First-principles data

When the gas-phase reaction WCl4(NMe2)2 → WCl4(NMe2) + NMe2 is calculated with a collision-limit estimate on PBE0-D3(BJ) (remark: not checked against measurements), the upper limit of log10 k∞ (k∞ in s⁻¹) at 200 °C is -0.9, the upper limit of log10 k∞ (k∞ in s⁻¹) at 300 °C is 2.8 and the upper limit of log10 k∞ (k∞ in s⁻¹) at 400 °C is 5.3. We ran a collision-limit estimate on ωB97M(2)//PBE0-D3(BJ) on the gas-phase reaction SiBr(NMe2)3 → Si(NMe2)3 + Br (remark: not checked against measurements) and found that its upper limit of log10 k∞ (k∞ in s⁻¹) at 200 °C is -30.4, its upper limit of log10 k∞ (k∞ in s⁻¹) at 300 °C is -22.1 and its upper limit of log10 k∞ (k∞ in s⁻¹) at 400 °C is -16.3. When the gas-phase reaction MgCp(NMe2) → MgCp + NMe2 is calculated with a collision-limit estimate on PBE0-D3(BJ) (remark: not checked against measurements), the upper limit of log10 k∞ (k∞ in s⁻¹) at 200 °C is -9.8, the upper limit of log10 k∞ (k∞ in s⁻¹) at 300 °C is -4.7 and the upper limit of log10 k∞ (k∞ in s⁻¹) at 400 °C is -1.2. When the gas-phase reaction SnF3(OH) → SnF2(OH) + F is calculated with a collision-limit estimate on r²SCAN-D4//PBE0-D3(BJ) (remark: not checked against measurements), the upper limit of log10 k∞ (k∞ in s⁻¹) at 200 °C is -31.6, the upper limit of log10 k∞ (k∞ in s⁻¹) at 300 °C is -23.0 and the upper limit of log10 k∞ (k∞ in s⁻¹) at 400 °C is -17.0.